Calculated properties

Within PBEsol on HSE06 geometries, the aluminum–beryllium complex ($\mathrm{Al_{B}}$–$\mathrm{Be_{B}}$) in hexagonal boron nitride (at the measured lattice, charge 0, spin 1/2, about C1 symmetry, nucleus: Be with 3 N at 1.54 to 1.59 Å, part of the defect, 1.59 Å from the atom with the most spin) is found to have a ⁹Be isotropic hyperfine interaction constant a of 3.91 MHz, a ⁹Be dipolar HFC constant A$_{dip}$ (A∥ = A$_{iso}$ + 2A_dip) of -1.31 MHz, an e²qQ/h (⁹Be) of 2.25 MHz and a spin-up minus spin-down electron count in the atom's Voronoi cell of 0.010 electrons.

Within r2SCAN ΔSCF on r2SCAN+rVV10 geometries, a Si atom (bonded to 3 C and N; Si-C 1.85 to 1.89 Å, Si-N 1.89 Å) of intact adsorbed SiMe3(NHSiMe3) on clean β-Si$_3$N$_4$(0001) surface (adsorption density 0.67 nm⁻²) (remark: its lab check passed, but had no case like this; the surface is metastable, as it has a lower form; at best metastable, as a reacted form is lower) is found to have a Si 2p3/2 BE (vs. E$_{vac}$ of the adsorbate-free surface, one-point calibration to experiment) of 107.29 eV, a silicon 2p3/2 core-electron binding energy shift (ΔCEBE) from the same level in the substrate of 0.48 eV, an initial-state component of the Si 2p3/2 binding energy shift with respect to the substrate line of 0.24 eV and a final-state relaxation term in BE(Si 2p3/2) − BE(substrate Si 2p3/2) of 0.24 eV.

Within rev-vdW-DF2, CH$_3$OH* → CH$_3$O* + H* on Ir(111) precovered with 1.9 hfac nm⁻² (1.61 nm² cell, hfac: hexafluoroacetylacetonate) (remark: this method missed its lab check on clean surfaces' barriers; the barrier may be too high, as the path starts above the reactants' lowest state; the clean surface's cell may differ in width) is found to have a transition-state energy relative to that on the clean surface, both referenced to the gas phase of 0.12 eV.

Within PBEsol ΔSCF on r2SCAN geometries, a Hf atom (bonded to 7 O at 2.04 to 2.50 Å; bonded to the added O; 3.2 Å into the amorphous HfO2 from the electrode's outer plane) at interstitial O (1.4 Å outside the electrode's outer plane) in a stack of W(110)/a-HfO$_2$/W(110) (+6.2 O/nm²) (remark: atoms' shifts narrowly missed their lab check; one small model of the interface; the stack has a lower, rebuilt form; a final state screened by an electron from the metal, up to 1 eV under the poorly screened one; the oxide's binding energies are probably too high) is found to have a ΔE$_B$(Hf 4f) relative to HfF$_4$ vapor (solid referred to the Fermi level, vapor to the vacuum level) of -7.98 eV.

the bond-breaking step MoF$_5$* → MoF$_4$* + F* on hydrogen-precovered molybdenum (110), 10.7 H nm⁻² (A = 1.12 nm²) was studied in harmonic transition-state theory on optB88-vdW//rev-vdW-DF2 (remark: the same calculation in rev-vdW-DF2 missed its lab check on clean surfaces' barriers; may be too fast, as any rise to the separated fragments isn't counted), where its log₁₀ of the reaction probability per gas-surface collision at 300 °C, without blocking by the layer equals 0.0.

Pt(111)-supported Nb2 cluster (lowest-energy geometry found, no chemical reaction with the support) was studied in RPBE (remark: the same calculation in r2SCAN+rVV10 missed its lab check), where its energy released per atom when isolated adatoms aggregate into the cluster (positive if exothermic) equals -0.45 eV, its dissociation energy for loss of one atom as an isolated adatom equals -0.91 eV, its formation energy per atom with respect to bulk metal equals 0.31 eV and its binding energy per atom relative to free atoms (positive = bound) equals 6.07 eV.

Within harmonic transition-state theory on optB88-vdW//rev-vdW-DF2, the elementary step SiBrI$_2$* + * → SiI$_2$* + Br* on Mo$_5$Si$_3$(110) with Si termination (remark: the same calculation in rev-vdW-DF2 missed its lab check on barriers; further bonds break past the saddle) is found to have a log10(k$_f$/s⁻¹) at 200 °C of 11.5, a log10(k$_f$/s⁻¹) at 300 °C of 11.7, a log10(k$_f$/s⁻¹) at 400 °C of 11.9 and a base-10 logarithm of the per-site reverse rate constant in s⁻¹ at 300 °C and unit coverages of 4.2.

Diffusion of interstitial zinc in wurtzite beryllium oxide (P6$_3$mc, hexagonal) (path: the lowest for long-range travel within one plane, charge 0) was studied in hybrid DFT (HSE06) (remark: a rival form or path lies close; not checked against measurements), where its lowest eigenvalue of the saddle-point elastic dipole tensor relative to the orientation-averaged ground state (positive for lattice expansion) equals -2.7 eV, its intermediate principal value of the saddle-point elastic dipole tensor relative to the orientation-averaged ground state (positive = expansive) equals 2.5 eV and its ΔP$_{max}$, largest principal elastic dipole of the transition state after subtracting the orientation-averaged ground-state dipole (positive for dilatation of the crystal) equals 8.1 eV.

Within hybrid DFT (HSE06), mercury at the tin position ($\mathrm{Hg_{Sn}}$) in rutile tin dioxide (charge 0, spin 1, about D2h symmetry, nucleus: O with 2 Sn at 2.04 Å and 1 Hg at 2.13 Å, 2.13 Å from the atom with the most spin, mean of 2 alike) is found to have an integrated p spin density inside the atomic PAW sphere of 0.184 electrons.

H interstitial near SiO$_2$ on both polar faces of GaN (4.8 Å into the GaN from interface 2, the N face, (000-1), of GaN against SiO2, bonded to 1 N at charge +1, bonded to 3 Ga at charge -1, Fermi level at the VBM of GaN, against H2 molecules) was studied in HISS (remark: one site in one model; not checked against measurements), where its defect formation energy E$_f$ for q = +1 equals -1.05 eV, its defect formation energy E$_f$ for q = 0 equals 3.14 eV and its defect formation energy E$_f$ for q = -1 equals 5.51 eV.

An ordered monolayer of the phosphonic acid C18H39O3P (R-PO(OH)2 → RPO3* + H2, R = octadecyl) on bare (0001)-oriented ruthenium surface (3.97 molecules per square nanometre, with 1 in the computational cell) was studied in optB88-vdW on rev-vdW-DF2 geometries (remark: not checked against measurements; noisy by about 0.05 eV), where its substrate work function before coating equals 5.32 eV.

Within DFT (r2SCAN), a Zn atom (neighbours O at 1.95, 1.96, 1.99 and 2.05 Å; nearest metal Ga at 2.99 Å) in amorphous In-Ga-Zn oxide (In:Ga:Zn = 2:3:1) (defect-free, quenched sample 7) (remark: not checked against measurements; a learned potential made the glass) is found to have an initial-state Zn 1s core-level binding energy shift relative to the Zn average in the defect-free film of 0.00 eV.

An ordered monolayer of the carboxylic acid C19H38O2 (R-COOH → RCOO* + H*, R = octadecyl, H* on a surface anion) on bare tetragonal SrTiO3(001), SrO-ended (3.3 molecules per nm², 1 per cell) was studied in rev-vdW-DF2 (remark: this kind of calculation missed its lab check; such tilts were far too large), where its angle between the chain axis and the surface normal equals 54 degrees.

Within RPBE//r2SCAN+rVV10, the reaction AlCl3(g) → AlCl2* + Cl* (dissociative adsorption; AlCl2 goes to the In atom and Cl to the N atom) at two bonded surface atoms (bare In and bare N) on clean InN(11$\bar{2}$0) surface (surface supercell of 1.40 nm²) (remark: not checked against measurements) is found to have a pre-reaction adsorption energy, negative when bound of -2.35 eV and a reaction energy ΔE, separated reactants → product of 0.28 eV.

the reaction Ru(C6H6)(chd)* → Ru(cyclo[CCHCHCHCHCH])(chd)* + H* on Al-terminated RuAl(100) precovered with 4.3 C2H5 per nm² (1.61 nm² cell, chd: 1,3-cyclohexadiene) was studied in rev-vdW-DF2 (remark: the barrier may be too high, as the path starts above the reactants' lowest state; the barrier may be too low, as DFT didn't follow the whole path), where its C-H bond length in the transition state (breaking bond) equals 1.52 angstrom, its magnitude of the imaginary frequency at the transition state in the rigid-slab approximation equals 679 cm^-1, its net charge on the adsorbate at the saddle point (Bader partitioning) equals -1.44 e and its zero-point energy correction to the forward activation energy equals -0.18 eV.

An O atom (bonded to 1 In and 2 Ga; 2.83 Å from the defect) (the lower in coupling of 2 such) at interstitial H (charge -1; as H on metal; nearest metals Ga at 1.6 Å, Zn at 2.7 Å, Ga at 3.1 Å, Ga at 3.2 Å and Zn at 3.3 Å) in amorphous In-Ga-Zn-O (In:Ga:Zn = 1:4:1) was studied in LAK on r2SCAN geometries (remark: such values missed their lab check; a learned potential made the glass; usually not the lowest form at this charge), where its ¹⁷O NMR quadrupolar coupling parameter C_Q equals 2.71 MHz.